Calculated properties

r2SCAN gives Ba2Sr2Mg4Si3Ge (I4mm) a frequency of the lowest Γ-point optical mode (negative values denote imaginary frequencies) of 77.63 cm^-1.